DFT results

Crystal & Space group & Method & Remark & Magnetic moment [μB per atom] \\
\hline
NbMoCl6 & No. 5 & r²SCAN+U+rVV10 & the magnetic order is undecided & 0.12 \\
EuPdGa2 & Cmcm & r2SCAN meta-GGA & - & 1.78 \\
KLi6AsS2 & R-3m & r2SCAN meta-GGA & - & 0.00 \\
Sr2MnTcO5 & Ima2 & r²SCAN+U & - & 0.00 \\
Na2Au6Zn11 & No. 166 & r2SCAN meta-GGA & - & 0.00 \\
MnGeTeO6 & No. 102 & r2SCAN meta-GGA & - & 0.00 \\
Fe2OCl4 & No. 2 & r2SCAN meta-GGA & - & 0.00 \\
2H-tungsten sulfide selenide & - & r2SCAN meta-GGA & - & 0.00 \\